Er3ScS6 in P21/m by a photodiode's simulation (drift-diffusion, with HSE06's gap and AMSET on r2SCAN's bands) -> photodiode f_3dB 11.92 GHz, product of 3 dB bandwidth and QE 11.30 GHz, J_sat 2917.9 A/cm²
BaGa2I6 in R3, no. 146 by a photodiode's simulation (drift-diffusion, with HSE06's gap and AMSET on r2SCAN's bands) -> photodiode f_3dB 0.18 GHz, product of 3 dB bandwidth and QE 0.18 GHz, J_sat 8.5 A/cm², QE at 355 nm 100 %
orthorhombic barium disilicide by a photodiode's simulation (drift-diffusion, with HSE06's gap and AMSET on r2SCAN's bands) -> photodiode f_3dB 1.35 GHz, product of 3 dB bandwidth and QE 1.35 GHz, J_sat 89.4 A/cm², QE at 193 nm 100 %
TlGaSe2 (thallium gallium diselenide) in I4/mcm, no. 140 by a photodiode's simulation (drift-diffusion, with HSE06's gap and AMSET on r2SCAN's bands) -> photodiode f_3dB 3.03 GHz, product of 3 dB bandwidth and QE 2.98 GHz, J_sat 759.8 A/cm²
cubic perovskite RbPaO3 by a photodiode's simulation (drift-diffusion, with HSE06's gap and AMSET on r2SCAN's bands) (remark: for evenly absorbed light, since the calculation absorbs none) -> photodiode f_3dB 0.79 GHz, J_sat 463.5 A/cm²
Tl2ZnSnTe4 in I-42m by a photodiode's simulation (drift-diffusion, with HSE06's gap and AMSET on r2SCAN's bands) -> photodiode f_3dB 6.44 GHz, product of 3 dB bandwidth and QE 6.44 GHz, J_sat 823.8 A/cm², QE at 530 nm 100 %
InGeSe in R-3m by a photodiode's simulation (drift-diffusion, with HSE06's gap and carriers and r2SCAN+rVV10's spectrum) -> photodiode f_3dB 84.70 GHz, product of 3 dB bandwidth and QE 70.61 GHz, J_sat 25213.4 A/cm², QE at 850 nm 83 %
Ba2OTe in P4/nmm, no. 129 by a photodiode's simulation (drift-diffusion, with HSE06's gap and AMSET on r2SCAN's bands) -> photodiode f_3dB 8.27 GHz, product of 3 dB bandwidth and QE 7.04 GHz, J_sat 3679.8 A/cm², QE at 405 nm 85 %
BaCuScSe3 in Cmcm, no. 63 by a photodiode's simulation (drift-diffusion, with HSE06's gap and AMSET on r2SCAN's bands) -> photodiode f_3dB 9.18 GHz, product of 3 dB bandwidth and QE 9.18 GHz, J_sat 1570.8 A/cm², QE at 405 nm 100 %
ScInSe2 in R-3m by a photodiode's simulation (drift-diffusion, with HSE06's gap and carriers and r2SCAN+rVV10's spectrum) (remark: for evenly absorbed light, since the calculation absorbs none) -> photodiode f_3dB 1.63 GHz, J_sat 591.6 A/cm²
AgCd2BO4 in I-42m, no. 121 by a photodiode's simulation (drift-diffusion, with HSE06's gap and AMSET on r2SCAN's bands) -> photodiode f_3dB 3.89 GHz, product of 3 dB bandwidth and QE 3.89 GHz, J_sat 203.2 A/cm², QE at 355 nm 100 %
cubic aluminum fluoride by a photodiode's simulation (drift-diffusion, with HSE06's gap and AMSET on r2SCAN's bands) (remark: for evenly absorbed light, since the calculation absorbs none) -> photodiode f_3dB 2.6289 GHz, J_sat 734.0 A/cm²
ZnIn2SiN4 in I-42m, no. 121 by a photodiode's simulation (drift-diffusion, with HSE06's gap and carriers and r2SCAN's spectrum) (remark: for evenly absorbed light, since the calculation absorbs none) -> photodiode f_3dB 19.53 GHz, J_sat 6875.4 A/cm²
wallisite TlPbCuAs2S5 by a photodiode's simulation (drift-diffusion, with HSE06's gap and AMSET on r2SCAN's bands) (remark: for evenly absorbed light, since the calculation absorbs none) -> photodiode f_3dB 0.37 GHz, J_sat 191.9 A/cm²
PdTeCl2 in P-1, no. 2 by a photodiode's simulation (drift-diffusion, with HSE06's gap and carriers and r2SCAN+rVV10's spectrum) (remark: for evenly absorbed light, since the calculation absorbs none) -> photodiode f_3dB 1.99 GHz, J_sat 1251.5 A/cm²
Mg5CdS6 in P31m, no. 157, wavelength: 355, thickness: 2000, diameter: 80, bias: 5, gap: HSE06, bands: semilocal by a photodiode's simulation (drift-diffusion, with HSE06's gap and AMSET on r2SCAN's bands) (remark: for evenly absorbed light, since the calculation absorbs none) -> photodiode f_3dB 0.84 GHz, J_sat 131.4 A/cm²
ordered AgInTe0.5S1.5 in C2, no. 5, wavelength: 940, thickness: 600, diameter: 5, bias: 1.2, gap: G0W0, bands: hse06 by a photodiode's simulation (drift-diffusion, with G0W0's gap, HSE06's carriers and r2SCAN+rVV10's spectrum) (remark: for evenly absorbed light, since the calculation absorbs none) -> photodiode f_3dB 12.25 GHz, J_sat 3100.9 A/cm²
BiScO4 in P2/c, no. 13, wavelength: 248, thickness: 2000, diameter: 50, bias: 3, gap: HSE06, bands: hse06 by a photodiode's simulation (drift-diffusion, with HSE06's gap and carriers and r2SCAN's spectrum) -> photodiode f_3dB 5.52 GHz, QE at 248 nm 100 %, product of 3 dB bandwidth and QE 5.52 GHz, J_sat 434.3 A/cm²
ordered Ge0.125Si0.875 in P-43m, no. 215, wavelength: 580, thickness: 600, diameter: 10, bias: 0.5, gap: HSE06, bands: semilocal, shift: 0.19 by a photodiode's simulation (drift-diffusion from r2SCAN+rVV10 and HSE06, with an input set by hand) (remark: with an input set by hand) -> photodiode f_3dB 103.66 GHz, QE at 580 nm 14 %, product of 3 dB bandwidth and QE 14.87 GHz, J_sat 16993.0 A/cm²
InTeCl (indium telluride chloride) in P2_1/c, no. 14 by a photodiode's simulation (drift-diffusion, with HSE06's gap and AMSET on r2SCAN's bands) (remark: for evenly absorbed light, since the calculation absorbs none) -> photodiode f_3dB 0.30 GHz, J_sat 82.0 A/cm²
SiSe in P21/c, wavelength: 940, thickness: 600, diameter: 5, bias: 1.2, gap: HSE06, bands: hse06 by a photodiode's simulation (drift-diffusion, with HSE06's gap and carriers and r2SCAN+rVV10's spectrum) -> photodiode f_3dB 9.38 GHz, QE at 940 nm 21 %, product of 3 dB bandwidth and QE 1.97 GHz, J_sat 2628.9 A/cm²
CaZrN2 in R-3m, no. 166 by a photodiode's simulation (drift-diffusion, with HSE06's gap and carriers and r2SCAN's spectrum) (remark: for evenly absorbed light, since the calculation absorbs none) -> photodiode f_3dB 41.52 GHz, J_sat 51497.8 A/cm²
SnGeS3 in P2_1/c, no. 14 by a photodiode's simulation (drift-diffusion, with HSE06's gap and AMSET on r2SCAN's bands) -> photodiode f_3dB 0.96 GHz, product of 3 dB bandwidth and QE 0.96 GHz, J_sat 150.3 A/cm², QE at 355 nm 100 %
Na2ZnSiO4 (sodium zinc orthosilicate) in Pc, no. 7 by a photodiode's simulation (drift-diffusion, with HSE06's gap and AMSET on r2SCAN's bands) (remark: for evenly absorbed light, since the calculation absorbs none) -> photodiode f_3dB 1.19 GHz, J_sat 352.2 A/cm²
KGe2N3 in Cmc21 by a photodiode's simulation (drift-diffusion, with HSE06's gap and AMSET on r2SCAN's bands) -> photodiode f_3dB 2.43 GHz, product of 3 dB bandwidth and QE 0.73 GHz, J_sat 397.7 A/cm², QE at 355 nm 30 %
BaIn2Te4 in Cccm by a photodiode's simulation (drift-diffusion, with HSE06's gap and AMSET on r2SCAN's bands) -> photodiode f_3dB 8.32 GHz, product of 3 dB bandwidth and QE 8.32 GHz, J_sat 588.3 A/cm², QE at 213 nm 100 %
In7Te10 in R32, no. 155 by a photodiode's simulation (drift-diffusion, with HSE06's gap and AMSET on r2SCAN's bands) -> photodiode f_3dB 5.71 GHz, product of 3 dB bandwidth and QE 5.711 GHz, J_sat 732.6 A/cm², QE at 405 nm 100 %
γ-boron by a photodiode's simulation (drift-diffusion, with HSE06's gap and AMSET on r2SCAN's bands) (remark: for evenly absorbed light, since the calculation absorbs none) -> photodiode f_3dB 57.00 GHz, J_sat 15631.2 A/cm²
LiBa4CuO4(CO3)2 in I-42m, no. 121, wavelength: 170, thickness: 2000, diameter: 50, bias: 3, gap: HSE06, bands: semilocal by a photodiode's simulation (drift-diffusion, with HSE06's gap and AMSET on r2SCAN's bands) -> photodiode f_3dB 0.16 GHz, QE at 170 nm 100 %, product of 3 dB bandwidth and QE 0.16 GHz, J_sat 15.3 A/cm²
orthorhombic indium monosulfide in Pnnm, no. 58 by a photodiode's simulation (drift-diffusion, with HSE06's gap and AMSET on r2SCAN's bands) -> photodiode f_3dB 25.86 GHz, product of 3 dB bandwidth and QE 25.854 GHz, J_sat 4550.8 A/cm², QE at 405 nm 100 %
Ca2AlO3Br in P4/nmm, no. 129, wavelength: 150, thickness: 2000, diameter: 50, bias: 3, gap: HSE06, bands: semilocal by a photodiode's simulation (drift-diffusion, with HSE06's gap and AMSET on r2SCAN's bands) -> photodiode f_3dB 1.14 GHz, QE at 150 nm 100 %, product of 3 dB bandwidth and QE 1.14 GHz, J_sat 106.3 A/cm²
La3Al5O12 garnet by a photodiode's simulation (drift-diffusion, with HSE06's gap and AMSET on r2SCAN's bands) -> photodiode f_3dB 2.04 GHz, product of 3 dB bandwidth and QE 2.04 GHz, J_sat 290.6 A/cm², QE at 193 nm 100 %